DFT results

vacancy-compensated La-doped Pca2₁ ZrO2, La on 6.25% of cation sites and vacancies on 1.56% of O sites, (111) film at +1% biaxial strain, one quasi-random Zr30La2O63 cell, uniform polarization reversal with oxygen crossing the cation planes, through Pbcm by r²SCAN (remark: not checked against measurements) -> switching barrier 139.6 meV per formula unit, energy of the reversed state relative to the start, with the dopants left in place 2.7 meV per formula unit, spontaneous polarization (half the charge switched along c) 68.6 μC/cm²
ZrO2:(Y,Cl) in the polar Pca2₁ phase, 3.12% cation-site Y and 1.56% anion-site Cl, stress-free, one quasi-random Zr31YO63Cl cell, lowest unconstrained path found for polarization reversal in 32 formula units by r²SCAN (remark: not checked against measurements) -> switching barrier 40.6 meV per formula unit
Hf-doped wurtzite Al0.75Sc0.25N with Hf on 6.25% of cation sites and charge-compensating vacancies on 2.08% of cation sites, (0001) film at +1% biaxial strain, one quasi-random Al32Sc12Hf3N48 cell, lowest unconstrained path found for polarization reversal in 48 formula units by r²SCAN (remark: not checked against measurements) -> switching barrier 41.7 meV per formula unit
polar Pca2₁ phase of HfO2 with 6.25 cat.% Y and 6.25 cat.% Nb, (001) film at +2% biaxial strain, one quasi-random Hf28Y2Nb2O64 cell, uniform polarization reversal with oxygen crossing the cation planes, through Pbcm by r2SCAN+rVV10 (remark: not checked against measurements) -> switching barrier 163.4 meV per formula unit, energy of the reversed state relative to the start, with the dopants left in place 1.2 meV per formula unit, spontaneous polarization (half the charge switched along c) 71.1 μC/cm²
vacancy-compensated In-doped Pca2₁ ZrO2, In on 6.25% of cation sites and vacancies on 1.56% of O sites, (111) film at +2% biaxial strain, one quasi-random Zr30In2O63 cell, uniform polarization reversal with oxygen crossing the cation planes, through Pbcm by PBEsol (remark: not checked against measurements) -> switching barrier 166.9 meV per formula unit, energy of the reversed state relative to the start, with the dopants left in place 12.5 meV per formula unit, spontaneous polarization (half the charge switched along c) 70.8 μC/cm²
polar orthorhombic (Pca21) Hf0.5Zr0.5O2 with Sc on 12.5% of the cation sites and W on 6.25% of the cation sites, stress-free, one quasi-random Hf13Zr13Sc4W2O64 cell, lowest unconstrained path found for polarization reversal in 32 formula units by PBEsol (remark: not checked against measurements) -> switching barrier 27.5 meV per formula unit
polar orthorhombic (Pca21) Hf0.75Zr0.25O2 with Ca on 6.25% of the cation sites and compensating vacancies on 3.12% of the O sites, stress-free, one quasi-random Hf23Zr7Ca2O62 cell, uniform polarization reversal through the tetragonal structure by HSE06 on r2SCAN+rVV10 geometries (remark: not checked against measurements; the tetragonal structure is distorted) -> switching barrier 48.2 meV per formula unit
wurtzite-structure GaN with 33.3% of its cation sites occupied by Lu, (0001) film at 0% biaxial strain, one quasi-random Ga32Lu16N48 cell, lowest unconstrained path found for polarization reversal in 48 formula units by LDA (remark: not checked against measurements) -> switching barrier 75.3 meV per formula unit
vacancy-compensated Ba-doped Pca2₁ Hf0.5Zr0.5O2, Ba on 3.12% of cation sites and vacancies on 1.56% of O sites, (111) film at +3% biaxial strain, one quasi-random Zr16Hf15BaO63 cell, uniform polarization reversal with oxygen crossing the cation planes, through Pbcm by r2SCAN+rVV10 (remark: not checked against measurements) -> switching barrier 161.3 meV per formula unit, energy of the reversed state relative to the start, with the dopants left in place 2.0 meV per formula unit, spontaneous polarization (half the charge switched along c) 72.2 μC/cm², spontaneous polarization (normal to the film) 40.6 μC/cm²
Ce-doped polar orthorhombic ZrO2 (Pca2₁) with Ce on 6.25% of cation sites, (111) film at +1% biaxial strain, one quasi-random Zr30Ce2O64 cell, uniform polarization reversal with the polar and spacer layers swapping roles by HSE06 on r2SCAN+rVV10 geometries (remark: not checked against measurements) -> switching barrier 28.0 meV per formula unit
wurtzite ZnO with Y on 4.17% of the cation sites and compensating vacancies on 2.08% of the cation sites, stress-free, one quasi-random Zn45Y2O48 cell, lowest unconstrained path found for polarization reversal in 48 formula units by r²SCAN (remark: not checked against measurements) -> switching barrier 51.1 meV per formula unit
o-ZrO2 (Pca2₁, polar), (101) film at +2% biaxial strain, uniform polarization reversal with oxygen crossing the cation planes, through Pbcm by LDA (remark: not checked against measurements) -> switching barrier 165.1 meV per formula unit, spontaneous polarization (half the charge switched along c) 69.3 μC/cm²
Al0.67Sc0.33N:As (wurtzite, 4.17% of anion sites substituted), stress-free, one quasi-random Al32Sc16N46As2 cell, uniform polarization reversal through the layered hexagonal structure by r²SCAN (remark: not checked against measurements) -> switching barrier 162.5 meV per formula unit, energy of the reversed state relative to the start, with the dopants left in place 3.2 meV per formula unit, spontaneous polarization (half the charge switched along c) 110.4 μC/cm²
AlN (wurtzite), Ca content 16.7% and Si content 16.7% of cation sites, (0001) film at -2% biaxial strain, one quasi-random Al32Ca8Si8N48 cell, lowest unconstrained path found for polarization reversal in 48 formula units by LDA (remark: not checked against measurements) -> switching barrier 69.6 meV per formula unit
Pca21 Hf0.5Zr0.5O2 with S replacing 6.25% of the anions, stress-free, one quasi-random Hf16Zr16O60S4 cell, uniform polarization reversal with the polar and spacer layers swapping roles by r²SCAN (remark: not checked against measurements) -> switching barrier 101.1 meV per formula unit, energy of the reversed state relative to the start, with the dopants left in place 76.7 meV per formula unit, spontaneous polarization (half the charge switched along c) 57.6 μC/cm²
AlN (wurtzite), Mg content 8.33% and Si content 8.33% of cation sites, (0001) film at +2% biaxial strain, one quasi-random Al40Mg4Si4N48 cell, uniform polarization reversal through the layered hexagonal structure by HSE06 on r2SCAN+rVV10 geometries (remark: not checked against measurements) -> switching barrier 274.5 meV per formula unit
AlN (wurtzite), Be content 25% and Hf content 25% of cation sites, stress-free, one quasi-random Al24Be12Hf12N48 cell, lowest unconstrained path found for polarization reversal in 48 formula units by r²SCAN (remark: not checked against measurements) -> switching barrier 49.8 meV per formula unit
HfO2:(La,H) in the polar Pca2₁ phase, 3.12% cation-site La and 1.56% anion-site H, stress-free, one quasi-random Hf31LaO63H cell, uniform polarization reversal with oxygen crossing the cation planes, through Pbcm by HSE06 on r2SCAN+rVV10 geometries (remark: not checked against measurements) -> switching barrier 193.9 meV per formula unit
vacancy-compensated Er-doped Pca2₁ Hf0.5Zr0.5O2, Er on 6.25% of cation sites and vacancies on 1.56% of O sites, (001) film at -2% biaxial strain, one quasi-random Hf15Zr15Er2O63 cell, uniform polarization reversal with the polar and spacer layers swapping roles by LDA (remark: not checked against measurements) -> switching barrier 43.9 meV per formula unit, energy of the reversed state relative to the start, with the dopants left in place 22.8 meV per formula unit, spontaneous polarization (half the charge switched along c) 55.8 μC/cm²
AlN (wurtzite), Zn content 16.7% and Ti content 16.7% of cation sites, (0001) film at -2% biaxial strain, one quasi-random Al32Zn8Ti8N48 cell, lowest unconstrained path found for polarization reversal in 48 formula units by HSE06 on r2SCAN+rVV10 geometries (remark: not checked against measurements) -> switching barrier 87.3 meV per formula unit
AlN (wurtzite), In content 16.7% and La content 16.7% of cation sites, stress-free, one quasi-random Al32In8La8N48 cell, lowest unconstrained path found for polarization reversal in 48 formula units by LDA (remark: not checked against measurements) -> switching barrier 51.3 meV per formula unit
polar orthorhombic (Pca21) Hf0.5Zr0.5O2 with Lu on 6.25% of the cation sites and compensating vacancies on 1.56% of the O sites, (001) film at 0% biaxial strain, one quasi-random Hf15Zr15Lu2O63 cell, uniform polarization reversal with the polar and spacer layers swapping roles by PBEsol (remark: not checked against measurements) -> switching barrier 49.3 meV per formula unit, energy of the reversed state relative to the start, with the dopants left in place 14.8 meV per formula unit, spontaneous polarization (half the charge switched along c) 49.8 μC/cm²
vacancy-compensated Sr-doped Pca2₁ Hf0.5Zr0.5O2, Sr on 3.12% of cation sites and vacancies on 1.56% of O sites, (111) film at +1% biaxial strain, one quasi-random Zr16Hf15SrO63 cell, uniform polarization reversal with the polar and spacer layers swapping roles by PBEsol (remark: not checked against measurements) -> switching barrier 50.9 meV per formula unit, energy of the reversed state relative to the start, with the dopants left in place 15.5 meV per formula unit, spontaneous polarization (half the charge switched along c) 48.0 μC/cm²
GaN (wurtzite), Zn content 16.7% and Hf content 16.7% of cation sites, (0001) film at 0% biaxial strain, one quasi-random Ga32Zn8Hf8N48 cell, lowest unconstrained path found for polarization reversal in 48 formula units by LDA (remark: not checked against measurements) -> switching barrier 96.9 meV per formula unit
wurtzite Al0.75Sc0.25N doped with O (6.25% of anion sites), charge-compensated by cation vacancies (2.08% of cation sites), (0001) film at -3% biaxial strain, one quasi-random Al35Sc12N45O3 cell, uniform polarization reversal through the layered hexagonal structure by r²SCAN (remark: not checked against measurements) -> switching barrier 512.3 meV per formula unit, energy of the reversed state relative to the start, with the dopants left in place 11.0 meV per formula unit
wurtzite ZnO with La on 12.5% of the cation sites and compensating vacancies on 6.25% of the cation sites, stress-free, one quasi-random Zn39La6O48 cell, lowest unconstrained path found for polarization reversal in 48 formula units by r2SCAN+rVV10 (remark: not checked against measurements) -> switching barrier 51.4 meV per formula unit
vacancy-compensated Y-doped Pca2₁ HfO2, Y on 6.25% of cation sites and vacancies on 1.56% of O sites, (001) film at +2% biaxial strain, one quasi-random Hf30Y2O63 cell, uniform polarization reversal through the tetragonal structure by HSE06 on r2SCAN+rVV10 geometries (remark: not checked against measurements; the tetragonal structure is no minimum here, so the path may pass by others) -> switching barrier 50.1 meV per formula unit